| crystal | case | theory | remark | bond length O-H [Å] | bond length O-Mo [Å] | hydrogen-bond length from H to its acceptor (donated to O) [Å] | height above the adsorbate-free surface's top heavy atom [Å] |
|---|---|---|---|---|---|---|---|
| hydroxylated α-cristobalite SiO$_2$(101) (single silanols, 4.9 OH/nm²) | O atom (in Cl3H2MoO2; bonded to H and Mo; donating an H bond to O; one of 2 alike) of the adsorbed product of the step O-MoOCl3* + H2O → O-MoCl3(OH)2* (earlier: MoOCl4 binds at O-H and loses Cl as HCl), coverage 0.61 per nm² | r2SCAN+rVV10 | the product may have lower forms | 1.00 | 1.84 | 1.66 | 1.3 |